DFT results

Task: estimate the r2SCAN (our DFT code, unrelaxed) result for the Ga-doped Si0.5Ge0.5/a-Ti0.50(Si,Ge)0.50 junction (wide sample 6, dopant on Si site 3 in layer 3, 4 neighboring Si).
Answer: segregation energy relative to the bulk -0.093 eV and change in electron Schottky barrier height 0.298 eV

Q: What does PET-MAD (a learned potential, unrelaxed) give for Sb substituting for Si in atomic plane 5 of the interface between amorphous Ti0.50(Si,Ge)0.50 and Si0.5Ge0.5 (site 1, coordinated by 1 Ge and 3 Si, sample 4)?
A: The segregation energy relative to the bulk is 0.0449 eV.

Task: estimate the r2SCAN (VASP, relaxed) result for P substituting for Si in plane 2 (site 1, 4 Si neighbors) at the a-Ti0.50Si0.50/Si interface, sample 14.
Answer: segregation energy relative to the bulk -0.672 eV, change in electron Schottky barrier height -0.101 eV and dopant-induced volume change -0.510 Å³

Q: What does PET-MAD (a learned potential, unrelaxed) give for Al substituting for Si in plane 4 (site 1, 4 Si neighbors) at the a-Ti0.50Si0.50/Si interface, sample 14?
A: The segregation energy relative to the bulk is -0.168 eV.

Q: What does PET-MAD (a learned potential, unrelaxed) give for the arsenic dopant replacing germanium at site 4 of atomic plane 4 (coordinated by 3 Ge and 1 Si) at the interface between Si0.5Ge0.5 and amorphous Ti0.50(Si,Ge)0.50, sample 2?
A: The segregation energy relative to the bulk is 0.0259 eV.

Q: What does HSE06 + SOC give for B for Si in plane 4 (site 2, with 4 Si as neighbours) at a contact of amorphous Ti0.50Si0.50 on Si, sample 20?
A: The segregation energy relative to the bulk is -0.369 eV and the change in electron Schottky barrier height is 1.01 eV.

Q: What does PET-MAD (a learned potential, unrelaxed) give for S for Ge in plane 1 (site 4, with 4 Ge as neighbours) at a contact of amorphous Ti0.33(Si,Ge)0.67 on Si0.5Ge0.5, sample 1?
A: The segregation energy relative to the bulk is -0.952 eV.

Task: estimate the r2SCAN (VASP, relaxed) result for the phosphorus dopant replacing germanium at site 1 of atomic plane 2 (coordinated by 2 Ge and 2 Si) at the interface between Si0.5Ge0.5 and amorphous Ti0.50(Si,Ge)0.50, sample 2.
Answer: segregation energy relative to the bulk -0.448 eV, change in electron Schottky barrier height -0.108 eV and dopant-induced volume change -1.24 Å³

Q: What does r2SCAN (VASP, relaxed) give for the boron dopant replacing germanium at site 3 of atomic plane 4 (coordinated by 3 Ge and 1 Si) at the interface between Si0.5Ge0.5 and amorphous Ti0.50(Si,Ge)0.50, sample 3?
A: The segregation energy relative to the bulk is -0.189 eV, the change in electron Schottky barrier height is 0.663 eV and the dopant-induced volume change is -15.9 Å³.

Q: What does HSE06 + SOC give for As for Si in plane 5 (site 1, with 4 Si as neighbours) at a contact of amorphous Ti0.50Si0.50 on Si, wide sample 1?
A: The segregation energy relative to the bulk is -0.393 eV and the change in electron Schottky barrier height is -0.436 eV.

Task: estimate the r2SCAN (VASP, relaxed) result for wide sample 6 of the Si/amorphous Ti0.50Si0.50 junction with Si replaced by Se at site 15 of the film (coordination shell of 7 Ti and 1 Si).
Answer: segregation energy relative to the bulk -1.99 eV, change in electron Schottky barrier height 0.017 eV and dopant-induced volume change 2.49 Å³

Q: What does r2SCAN (VASP, unrelaxed) give for wide sample 4 of the Si/amorphous Ti0.50Si0.50 junction with Si replaced by S at site 1 of the film (coordination shell of 2 Ti and 4 Si)?
A: The segregation energy relative to the bulk is -1.87 eV and the change in electron Schottky barrier height is -0.0347 eV.

Task: estimate the r2SCAN (VASP, relaxed, force limit: 0.01, spin orbit: False) result for In substituting for Si in plane 5 (site 1, 4 Si neighbors) at the a-Ti0.50Si0.50/Si interface, sample 10.
Answer: segregation energy relative to the bulk -0.299 eV, change in electron Schottky barrier height 0.926 eV and dopant-induced volume change 5.60 Å³

Q: What does r2SCAN (VASP, relaxed) give for the tin dopant occupying germanium site 4, surrounded by 2 Ti, 3 Ge and 1 Si, in the film of an a-Ti0.33(Si,Ge)0.67-on-Si0.5Ge0.5 contact (sample 4)?
A: The segregation energy relative to the bulk is -0.514 eV, the change in electron Schottky barrier height is -0.0243 eV and the dopant-induced volume change is 4.45 Å³.

Q: What does HSE06 + SOC give for Se for Si in plane 4 (site 1, with 1 Ge and 3 Si as neighbours) at a contact of amorphous Ti0.33(Si,Ge)0.67 on Si0.5Ge0.5, sample 4?
A: The segregation energy relative to the bulk is -0.389 eV and the change in electron Schottky barrier height is -0.523 eV.